Within HSE06, Mo on a lattice site (MoC) in cubic diamond (C) (charge -1, spin 1/2, about D2d symmetry, nucleus: C with 4 C at 1.50 to 1.56 Å, 2.59 Å from the atom with the most spin, mean of 8 alike) is found to have a smallest-magnitude principal value of the ¹³C hyperfine tensor of 8.22 MHz, a ¹³C hyperfine principal value A2 (intermediate in magnitude) of 8.63 MHz, a largest-magnitude principal value of the ¹³C hyperfine tensor of 12.3 MHz and a core polarisation term of the ¹³C isotropic HFCC of -0.53 MHz.